Computed values

Crystal, Symmetry, Case, Theory, Remark, Formation enthalpy [eV]
IrTe3Y4, "Cmmm, no. 65", "neutral Y antisite on the Te site (Y_Te) (site 1 of 2), 32-atom cell, chemical potentials of the pure elements", SG4, doubtful: it includes the strain energy of another functional's geometry, 4.53
S7Y8, "I4/mmm, no. 139", "neutral missing Y atom (v_Y) (site 3 of 3), S-rich case, periodic cell with 30 atoms", vdW-DF2, -, -3.07
Li2CrO2F, P-3m1, "neutral F vacancy, 24-atom cell, from the pure elements", r²SCAN+rVV10, not the ground state, 7.39
In3AlAs2Sb2, Fmm2, "neutral In vacancy (site 2 of 2), 32-atom cell, from the pure elements", LDA, doubtful: it includes the strain energy of another functional's geometry, 2.91
C4HfTa3, "I4/mmm, no. 139", "neutral missing Ta atom (v_Ta) (site 2 of 2), 32-atom cell, chemical potentials of the pure elements", r2SCAN, -, 4.72
V7Zn, R-3m, "neutral V vacancy (next to 13 V and 1 Zn), 32-atom cell, Zn-rich", PET-MAD-S 1.6 (machine-learned potential), -, 2.79
Co4NbTa, "P-6m2, no. 187", "neutral missing Co atom (v_Co) (site 3 of 3), 36-atom cell, chemical potentials of the pure elements", r²SCAN+rVV10, -, 2.28
Br2HfI2, "P2/c, no. 13", "neutral missing Br atom (v_Br), 30-atom cell, chemical potentials of the pure elements", PBEsol, doubtful: it includes the strain energy of another functional's geometry, 3.00
Ir7Pt, Fm-3m, "neutral Ir-on-Pt antisite, 32-atom cell, Ir-rich", PET-OMAD-S (machine-learned potential), -, -0.13
Fe6Ge2P, P-62m, "neutral Fe vacancy (13-fold site), 27-atom cell, from the pure elements", OFR2, doubtful: it includes the strain energy of another functional's geometry, 0.22
BaNi2Sn2O7, I4/mmm, "neutral O vacancy (6-fold site), 24-atom cell, from the pure elements", r2SCAN, not the ground state; doubtful: it includes the strain energy of another functional's geometry, 4.58
GaAl5P3As3, Pmm2, "neutral P vacancy (site 2 of 3), 24-atom cell, from the pure elements", r2SCAN, doubtful: it includes the strain energy of another functional's geometry, 4.60